Simulation summary

compound, symmetry, method, shear modulus [GPa], Young's modulus [GPa]
Cu₁₅Hg₈ReSi₈Te₂₄S₈, P1, r²SCAN+rVV10, 22, 59